Calculated properties

Within HSE06, Ta2HfC in Cmmm, no. 65 is found to have a density of electronic states g(E) within roughly 0.2 eV on either side of the Fermi level of 0.377 states/eV per atom and an average Fermi velocity of 5.660 10⁵ m/s.